Simulation summary

| formula | space group | experiment | theory | formation energy [eV/atom] |
|---|---|---|---|---|
| yttrium niobate | P2/c, no. 13 | - | r2SCAN | -3.46 |
| GeSi2O6 | C2, no. 5 | - | r2SCAN | -2.59 |
| CuAl2 | Immm | CuAl2 (θ, I4/mcm): formation enthalpy -40.2 kJ/mol | r2SCAN | -0.06 |
| Zr2NbC2N | Immm | - | PBEsol | -1.14 |
| Al4GeSiTe2 | P3m1, no. 156 | - | r²SCAN+rVV10 | -0.19 |
| Zr2Nb4In | I4/mmm | - | r²SCAN+rVV10 | -0.11 |
| Ca2PbTi2Ta2O12 | P1, no. 1 | - | r2SCAN | -3.09 |
| Y5ZnSe4 | I4/m, no. 87 | - | r2SCAN | -1.73 |